Computed values

magnesium indium nitride (Mg2InN) (space group R-3m), (11-20) surface, 4.8 Å film by optB88-vdW => density of states N(E) averaged over approximately EF ± 0.2 eV 0.328 states/eV per atom